Computed values

Within PBEsol, the Mg-Cd-Ir compound Mg2CdIr9 in Imm2, no. 44 is found to have a volume of 14 Å³ per atom.
the magnesium silver titanium selenide MgAg2TiSe4 in I-4, no. 82 (+1.5% shear deformation between [110] and [001]) was studied in TPSSh, where its calculated smallest direct gap equals 2.149 eV.